Task: estimate the DFT-r2SCAN result for Al2Ti2O7 [C2/c] (at 3 GPa).
Answer: volume 11 Å³/atom